| crystal | space group | theory | remark | TO phonon frequency at Γ [cm^-1] | measured |
|---|---|---|---|---|---|
| zincblende zinc telluride | - | PBE | - | 168 | zone-centre TO phonon 5.47 THz |
| RbClO3 | R3m | HSEsol | the highest polar mode's | 1014 | - |
| zincblende zinc selenide | F4̄3m | revPBE+D3 | - | 215 | zone-centre TO phonon 206 cm⁻¹ (cubic) |
| BiTeI | P3m1 | B3LYP | it relaxed far from the starting structure; the highest polar mode's | 145 | - |
| europium(II) fluoride | Fm3̄m | r2SCAN+D3 | - | 191 | zone-centre TO phonon 194 cm⁻¹ (fluorite, infrared-active F1u mode) |
| potassium sulfate | Pnma | revPBE+D3 | the highest polar mode's | 1113 | - |
| scheelite-type barium tungstate | - | PBE+U | the highest polar mode's | 779 | - |
| gurimite (barium orthovanadate) | - | revPBE | the highest polar mode's | 830 | - |